{"formula": "Ru(10-11) with adsorbed SiH3OC(CH3)(CHC(CH3)(O))", "xc": "r²SCAN+rVV10//rev-vdW-DF2", "remark": "the same calculation in rev-vdW-DF2 missed its lab check; a lower, chelated state may have been missed; some starts fell apart, so it may be short-lived", "adsorption energy (negative if bound) [eV]": -1.37, "formation energy (against CH4(g), H2O(g), SiH4(g) and H2(g)) [eV]": 4.46}
{"formula": "S substituting for Al at the Σ5 (310)[001] symmetric tilt grain boundary in θ-CuAl2", "case": "one solute atom per 0.91 nm²", "xc": "RPBE", "remark": "not checked against measurements", "Rice-Wang change in the work of separation per solute atom (negative if embrittling) (solute at its most stable site on either fracture surface) [eV]": -1.06}
{"formula": "reaction 1/2 Al(CH3)3(g) + 1/2 [RhCl3]2(g) → Rh(s) + 1/2 AlCl3(g) + 3/2 CH3Cl(g)", "xc": "CCSD(T) with measured sublimation enthalpies", "reaction enthalpy at 298 K [eV]": -3.61}
{"formula": "gaseous SnH2(py)", "case": "py: pyridine", "xc": "PBE0-D3(BJ)", "Sn-H distance (centre to ligand) [Å]": 1.781, "Sn-N distance (centre to ligand) [Å]": 2.349, "intrinsic atomic orbital charge on the central Sn [e]": 0.14, "Bader charge on the central Sn [e]": 0.80}
{"formula": "a-WO3 with 4.1 OH/nm² (W native oxide model)", "case": "reaction O-H* + Si(nPr)(OMe)3 → O-Si(nPr)(OMe)2* + MeOH (Si(nPr)(OMe)3 = trimethoxy(propyl)silane), 1.46 nm² cell, gas at 10 Pa", "xc": "transition-state theory on rev-vdW-DF2//r²SCAN+rVV10", "remark": "this method missed its lab check on sticking probabilities; a higher saddle may lie on the way; an upper limit; no saddle was found; one patch of a glass that a learned potential made", "log10 of the reaction probability per collision (250 °C)": 0.0}
{"formula": "wurtzite ZnO with Li on 16.7% of the cation sites and B on 16.7% of the cation sites", "case": "stress-free, one quasi-random Zn32Li8B8O48 cell, uniform polarization reversal through the layered hexagonal structure", "xc": "DFT-LDA", "remark": "the same calculation in r2SCAN+rVV10 missed its lab check; real films switch at far lower fields", "intrinsic coercive field from the path's steepest slope (forward) [MV/cm]": 22.9, "intrinsic coercive field from the path's steepest slope (backward) [MV/cm]": 28.3}
{"formula": "B-Nb2O5", "sg": "C2/c", "case": "P on O's site, on the 4e site with 2 Nb neighbours at a mean 1.93 Å", "xc": "DD-RSH-CAM", "remark": "this charge state isn't settled", "distance from the P atom to its nearest neighbour, O (charge +7) [Å]": 1.51, "displacement of the P atom from the lattice site (charge +7) [Å]": 2.12, "distance from the P atom to its nearest neighbour, O (charge +4) [Å]": 1.58, "displacement of the P atom from the lattice site (charge +4) [Å]": 2.07, "distance from the P atom to its nearest neighbour, Nb (charge -1) [Å]": 2.31, "displacement of the P atom from the lattice site (charge -1) [Å]": 0.70}
{"formula": "the reaction Mo((CH3)3CN)2(N(CH3)2)2* + H* → Mo((CH3)3CN)2(N(CH3)2)* + HN(CH3)2* on Si-terminated Mo3Si(110)", "xc": "harmonic transition-state theory on optB88-vdW//rev-vdW-DF2", "remark": "the same calculation in rev-vdW-DF2 missed its lab check on barriers; a lower path, on which other bonds change too, may exist", "log10 of the forward rate constant in s⁻¹ (200 °C, per site at unit coverages)": 2.7, "log10 of the forward rate constant in s⁻¹ (300 °C, per site at unit coverages)": 4.8, "log10 of the forward rate constant in s⁻¹ (400 °C, per site at unit coverages)": 6.2, "log10 of the backward rate constant in s⁻¹ (300 °C, per site at unit coverages)": -4.4}
{"formula": "the coincidence interface of NiAl(110) with Ta-terminated WC-type TaN(0001)", "case": "matched at 13:20 surface cells, rotated by 16.1°, TaN strained by 1.5% and -0.6%", "xc": "r²SCAN", "remark": "an idealized interface", "shortest Al-N distance across the interface [Å]": 3.79, "shortest Al-Ta distance across the interface [Å]": 2.63, "shortest Ni-N distance across the interface [Å]": 3.62, "shortest Ni-Ta distance across the interface [Å]": 2.47}
{"formula": "a-Si:H with 10 at.% H (H12Si108 model)", "case": "one Ne atom", "xc": "transition-state theory on r²SCAN+rVV10", "remark": "not checked against measurements; a learned potential made the glass; uncertain by an order of magnitude or more; a real film may be far more permeable; in some cells the top is approximate, as no saddle converged", "log10 of the permeability in mol/(m s Pa) (dilute gas, 25 °C, median over 5 cells)": -49.9, "log10 of the permeability in mol/(m s Pa) (dilute gas, 200 °C, median over 5 cells)": -36.7, "log10 of the permeability in mol/(m s Pa) (dilute gas, 400 °C, median over 5 cells)": -30.0}
{"formula": "bixbyite In2O3", "case": "substitutional carbon on the oxygen site (C_O), charge +2, atom: In with 4 O at 2.05 to 2.21 Å and 1 C at 2.21 Å, 2.2 Å from the defect", "xc": "r²SCAN ΔSCF", "remark": "such values missed their lab check, which had only other elements", "core-level In 3d binding-energy shift (relative to the same site in the perfect crystal) [eV]": 0.87, "core-level In 3d binding-energy shift (relative to the mean over In's sites in the perfect crystal) [eV]": 0.83, "initial-state part of the In 3d shift (relative to the same site in the perfect crystal) [eV]": 1.15, "final-state (screening) part of the In 3d shift (relative to the same site in the perfect crystal) [eV]": -0.28}
{"formula": "a free-standing (101) film of 4 cation layers cut from anatase (I41/amd) TiO2", "case": "2×1 cell, with 1 NH3 taken up on each face per 39 Å² cell", "xc": "PBEsol on r²SCAN+rVV10 geometries", "remark": "not checked against measurements; sensitive to the arrangement of H", "magnitude of the difference between its faces' vacuum levels [eV]": 0.03}
{"formula": "baddeleyite-type HfO2", "case": "substitutional cobalt on the hafnium site (Co_Hf), charge 0, spin 5/2, about C1 symmetry, nucleus: Hf with 7 O at 2.04 to 2.24 Å, 3.78 Å from the atom with the most spin", "xc": "HSE", "remark": "hardly checked against measurements for such a metal; a lower, rearranged state exists; the isotropic part lacks core polarization", "principal ¹⁷⁷Hf hyperfine value (smallest in size) [MHz]": 4.19, "principal ¹⁷⁷Hf hyperfine value (middle in size) [MHz]": 4.27, "principal ¹⁷⁷Hf hyperfine value (largest in size) [MHz]": 5.73}
{"formula": "α-quartz SiO2", "case": "substitutional magnesium on the silicon site complexed with interstitial fluorine (Mg_Si–F_i), charge -2, spin 1/2, about C1 symmetry, nucleus: Mg with 4 O at 1.89 to 2.19 Å and 1 F at 2.09 Å, part of the defect, 2.19 Å from the atom with the most spin", "xc": "PBEsol on HSE06 geometries", "quadrupole coupling eQVzz/h of ²⁵Mg [MHz]": 11.9, "net spin on the atom (in its Voronoi cell) [electrons]": 0.002}
{"formula": "intermediate in the aqueous oxidation of the Si-As bond of Si(OH)3-AsH2 (a cluster model of arsenic-doped silicon) by HO2⁻", "case": "3 further explicit waters, etchant at 1 mol/L, multistep oxidation; at this point: adduct", "xc": "ωB97M-V/SMD//B3LYP-D4", "Si-As Wiberg bond order (bond to the leaving group)": 0.80, "intrinsic atomic orbital charge on the central Si [e]": 1.59, "intrinsic atomic orbital charge on the leaving As [e]": -0.19}
{"formula": "tetragonal V3B2", "sg": "P4/mbm, tetragonal", "xc": "PBEsol + Boltzmann transport", "remark": "the same calculation in r2SCAN missed its lab check", "electron mean free path at 295 K, as ρλ over the phonon-limited resistivity (along a) [nm]": 14.4, "electron mean free path at 295 K, as ρλ over the phonon-limited resistivity (along c) [nm]": 14.9, "current-weighted electron mean free path at 295 K (along a) [nm]": 16.1, "current-weighted electron mean free path at 295 K (along c) [nm]": 16.2}
{"formula": "aqueous cleavage of the Si-O bond of SiH-O at a corner of the cage Si4O6, whose other corners bear H (a cluster model of hydrogen silsesquioxane) by water", "case": "3 further explicit waters, in pure water, associative path", "xc": "ωB97M-V/C-PCM//B3LYP-D4", "remark": "this method missed its lab check; no saddle was found, so a constrained structure stands in for it", "Gibbs energy of the first transition state relative to the separated reactants (Si-O forms, 25 °C) [kJ/mol]": 38.7}
{"formula": "CoSn-type NiIn", "xc": "GGA-PBEsol", "remark": "not checked against measurements", "ballistic conductance per area (across the (0001) plane) [×10¹⁵ S/m²]": 0.930, "ballistic conductance per area (across the (10-10) plane) [×10¹⁵ S/m²]": 0.344, "ballistic conductance per area (across the (11-20) plane) [×10¹⁵ S/m²]": 0.349, "ballistic conductance per area (across the (10-11) plane) [×10¹⁵ S/m²]": 0.723, "ballistic conductance per area (mean over all planes) [×10¹⁵ S/m²]": 0.579}
{"formula": "cuprite Cu2O", "case": "interstitial zinc (Zn_i)", "xc": "r²SCAN", "remark": "the guest may have taken a host atom's site", "Bader charge of the Zn atom (defect charge +2) [e]": 0.92}
{"formula": "Cu", "sg": "Fm-3m", "case": "adsorbed atomic F on the (111) surface, unreconstructed, with the A step (close-packed, with a square microfacet), on the vicinal (557) surface with terraces 12.4 Å wide, one F per 7.6 Å of step, with F at the step, bonded to 2 Cu of the step's edge", "xc": "GGA-PBEsol", "remark": "converged only to about 0.04 eV", "change in the work function from the clean surface's [eV]": 0.44}
{"formula": "amorphous Al2O3 with 7.2 OH per 100 Å² of surface", "case": "reaction Mo(CO)6 → Mo(CO)5* + CO at a full inhibitor layer of HCOOH (bound by HCOOH + OH* → CHO2* + H2O; 4.5 per nm²), 1.11 nm² cell", "xc": "r²SCAN+rVV10", "remark": "not checked against measurements; from a constrained structure, not a true saddle; one patch of a glass that a learned potential made; the slab has a lower form", "transition-state energy (relative to the separated reactants) [eV]": 1.79, "activation barrier (from the adsorbed state) [eV]": 2.38}
{"formula": "(Y, Mo) co-doped anatase TiO2 (2 Y_Ti + 1 Mo_Ti in 8 f.u.)", "case": "lowest arrangement found, stress-free, space group P1, the ideal anatase cell's axes a ≤ b, single domain at 0 K and fixed strain", "xc": "GGA-PBEsol", "remark": "the same calculation in r2SCAN+rVV10 missed its lab check; the anatase cell is partly reconstructed; the cell is polar, so this may be a frozen ferroelectric's response", "mean static permittivity": 34.8, "static permittivity along a": 32.8, "static permittivity along b": 53.4, "static permittivity along c": 18.1}
{"formula": "gaseous Si(OH)2(OMe)2⁺", "case": "doublet, cation of: dihydroxydimethoxysilane", "xc": "ωB97X-D3(BJ)", "zero-point energy [eV]": 3.035}
{"formula": "tetragonal (P42/nmc) HfO2 with Gd on 6.25% of the cation sites, Ti on 3.12% of the cation sites and compensating vacancies on 1.56% of the O sites", "case": "stress-free, one quasi-random Hf29Gd2TiO63 cell", "xc": "HSE", "remark": "not checked against measurements; the tetragonal cell is distorted, and is tetragonal only on average", "mean optical permittivity": 4.43}
{"formula": "amorphous phase of In-Ga-Zn-O with 2:1:1 cation stoichiometry", "case": "In atom (bonded to 5 O; to 6 O without the defect; 2.95 Å from the defect) at interstitial H (charge +1; as a hydroxyl; nearest metals Ga at 2.5 Å, In at 2.7 Å, In at 3.0 Å, In at 3.3 Å and Zn at 3.5 Å)", "xc": "r²SCAN", "remark": "such values missed their lab check, which had only other elements; a learned potential made the glass", "quadrupole coupling C_Q of ¹¹⁵In [MHz]": 300, "field-gradient asymmetry η": 0.40}
{"formula": "amorphous phase of In-Ga-Zn-O with 1:1:2 cation stoichiometry", "case": "Zn atom (with a share of the trapped electrons; neighbours O at 1.95, 2.03 and 2.03 Å; nearest metal Zn at 2.40 Å; 1.72 Å from the defect) at an O vacancy (charge 0; the missing O was bonded to 1 In, 1 Ga and 2 Zn; nearest metals Zn at 1.6 Å, Zn at 1.7 Å, In at 2.1 Å, Ga at 2.9 Å and Ga at 3.7 Å)", "xc": "LAK on r²SCAN geometries", "remark": "such values missed their lab check; a learned potential made the glass; includes a lasting rearrangement of the glass", "quadrupole coupling C_Q of ⁶⁷Zn [MHz]": -9.2, "field-gradient asymmetry η": 0.66}
{"formula": "reaction Ta((CH3)3CN)(N(CH3)2)2(NH3)* → Ta((CH3)3CN)(N(CH3)2)2(NH2)* + H* on N-terminated ε-TaN(10-11)", "xc": "RPBE//rev-vdW-DF2", "activation barrier from the adsorbed reactant [eV]": 0.93}
{"formula": "wurtzite ZnO", "case": "Cr_i migration, path: the lowest for long-range travel within one plane, charge +3", "xc": "GGA-PBEsol", "remark": "the supercell may bias an open shell's anisotropy; not checked against measurements", "slope of the migration barrier with tensile biaxial strain in the (001) plane [meV/%]": -27, "slope of the migration barrier with tensile strain under uniaxial stress along [100] (minimum over orientations) [meV/%]": -37, "slope of the migration barrier with tensile strain under uniaxial stress along [100] (maximum over orientations) [meV/%]": 19}
{"formula": "low-density a-InGaZnO4 model with ρ = 4.75 g·cm⁻³", "case": "In atom (with a share of the trapped electrons; neighbours O at 2.13, 2.15 and 2.16 Å; nearest metal Zn at 2.51 Å; 2.85 Å from the defect) at interstitial H (charge -1; as a hydroxyl; nearest metals Ga at 2.4 Å, In at 2.5 Å, Zn at 2.7 Å, In at 2.9 Å and In at 3.0 Å)", "xc": "HSE06 ΔSCF on r²SCAN geometries", "remark": "not checked against measurements; a learned potential made the glass; metals trap two of the electrons, and in HSE06 such forms are almost never as stable as charge +1; without the cell's charged background, about 0.2 eV higher per unit of positive charge", "core-level In 3d binding-energy shift (relative to its element's mean in the defect-free film) [eV]": -0.67}
{"formula": "an isolated pair of neutral Cl and I atoms", "case": "lowest electronic state found, relative to the separate atoms", "xc": "scalar-relativistic Hartree-Fock", "remark": "not checked against measurements", "interaction energy (1.2 Å apart) [eV]": 78.92, "interaction energy (1.3 Å apart) [eV]": 52.75, "interaction energy (1.4 Å apart) [eV]": 34.49, "interaction energy (1.5 Å apart) [eV]": 21.99, "interaction energy (1.6 Å apart) [eV]": 13.57, "interaction energy (1.8 Å apart) [eV]": 4.300}
{"formula": "polar o-ZrO2 with 6.25% of the cations replaced by Ti", "case": "stress-free, one quasi-random Zr30Ti2O64 cell", "xc": "r²SCAN+rVV10", "mean Born effective charge of Ti [e]": 5.30, "mean Born effective charge of Zr [e]": 5.40, "mean Born effective charge of O [e]": -2.69}
{"formula": "Au/β-Mo2N(001) (single adatom, clean surface)", "xc": "transition-state theory on RPBE with rev-vdW-DF2's prefactor", "remark": "the same calculation in r2SCAN+rVV10 missed its lab check on barriers", "rate per path of hopping in the easiest direction (25 °C) [s⁻¹]": 4.4, "rate per path of hopping in the easiest direction (100 °C) [s⁻¹]": 1100, "rate per path of hopping in the easiest direction (250 °C) [s⁻¹]": 540000, "rate per path of hopping in the easiest direction (400 °C) [s⁻¹]": 1.7e+07}